DFT results

PtCd2 (Fm-3m) by LDA+SOC => ΔE_f -0.15 eV/atom
Ti2Pt2Ni2InAl (P-4m2), -1% uniaxial strain along [001] by r²SCAN => density of states N(E) averaged over approximately E_F ± 0.2 eV 0.738 states/eV per atom
LaYRuPd (F-43m) by OFR2 => cell volume per atom 21.4 Å^3/atom
Pd7Zn (Fm-3m) by HSE => calculated E_g 0.00 eV
ordered MnS0.75Te0.25 (Cm) by r²SCAN (remark: not the ground state) => density 3.732 g/cc, mean nearest-neighbor separation 2.481 Å, a-axis length 15.14 Å, b-axis length 4.134 Å, length of lattice vector c 7.128 Å, β (conventional cell) 117.8 degrees
SiSTe (R-3m), ε_biax = +0.75% in the (0001) plane by HSE06+D3(BJ) => lowest q = 0 optical phonon frequency ν_opt (minus sign if imaginary) 30.98 cm-1
LaAlB2O6 (R-3) by GGA-PBEsol => harmonic average of the effective mass of holes over crystal directions 2.566 m_e, isotropic shear modulus μ (Hill approximation) 58.15 GPa, Young's modulus (Voigt–Reuss–Hill average) 155.6 GPa, c11 331.1 GPa, c12 125.0 GPa
Mg7S2Se3Te2 (R3m), ε_biax = +1% in the (0001) plane by GGA-PBEsol => strain-induced change in total energy 1.320 meV atom⁻¹, avg. in-plane stress (+ = tension) 0.778 GPa
InGa3P2Sb2 (C2) by HSE => ΔE_f -0.31 eV/atom
YLi5F8 (I-4m2), at the lattice parameters of LaLi5F8 by HSE06+BSE => E_b (lowest direct exciton) 1.995 eV, E_opt (first bright exciton) 7.524 eV, index of refraction at 589 nm (excitons included) 1.502
RbHgAuS2 (Cmme) by HSE => cell volume per atom 29.0 Å^3/atom
Ba2MgS3 (P-3m1) by PET-MAD-S 1.6 (machine-learned potential) => isotropic shear modulus μ (Hill approximation) 23.96 GPa, Young's modulus (Voigt–Reuss–Hill average) 62.46 GPa, c11 74.16 GPa, c12 41.67 GPa, c13 38.18 GPa, c33 94.22 GPa